First-principles data

a free-standing (001) film of 6 cation layers cut from polar orthorhombic (Pca21) ZrO2, polar axis c, 1×2 cell, with 2 × (OH⁻ added on the positive face and H⁺ added on the negative face), doped with 1 La for Zr and 1 F for O per 53 Å² cell, dopants in the outermost cation layer at the polarization's negative face
functional: r2SCAN on r2SCAN+rVV10 geometries
remark: the same calculation in r2SCAN+rVV10 missed its lab check; includes a rearrangement of a face with the dopants in the middle
energy of segregation from the slab's innermost layers (negative when energetically favourable): -1.594 eV per La